| formula | symmetry | case | functional | remark | result |
|---|---|---|---|---|---|
| AlGaHgS4 | #3 | +1.5% shear strain between [010] and [100] | PBEsol | doubtful | harmonic mean of the directional hole effective masses 0.454 m_0 |
| HfNO2Y | #51 | - | PBEsol | - | harmonic mean of the directional hole effective masses 0.489 m_0 |
| Ca2O6SnTi | #99 | - | revPBE | doubtful | harmonic mean of the directional hole effective masses 1.604 m_0 |
| CdO3Sn | #8 | - | SCAN | doubtful | harmonic mean of the directional hole effective masses 1.767 m_0 |
| Al2N4ScY | #8 | - | PBE | - | harmonic mean of the directional hole effective masses 0.521 m_0 |
| ordered MgGe0.5Si0.5O3 | #146 | - | LDA | - | harmonic mean of the directional hole effective masses 2.073 m_0 |
| ScInO3 | C2/m | - | optB86b-vdW | - | harmonic mean of the directional hole effective masses 2.774 m_0 |
| AlN | #205 | - | LDA | - | harmonic mean of the directional hole effective masses 0.773 m_0 |
| AgLi7O4 | #215 | on the lattice of NaLi7O4 | PBE+D2 | - | harmonic mean of the directional hole effective masses 1.737 m_0 |
| AgCl6Rb2Sb | #225 | +1.2% biaxial strain in the (111) plane | PBEsol | - | harmonic mean of the directional hole effective masses 0.354 m_0; E_strained − E_unstrained 0.578 meV atom⁻¹; average of the two in-plane principal stresses (tension taken as positive) 0.380 GPa |
| ordered Sc0.5In0.5N | #12 | -1.5% biaxial strain in the (001) plane | r2SCAN | - | harmonic mean of the directional hole effective masses 0.546 m_0 |
| Ge2PBr | - | sheet, -2.4% uniaxial strain along a shortest lattice vector | PBE | doubtful | harmonic mean of the directional hole effective masses 0.557 m_0 |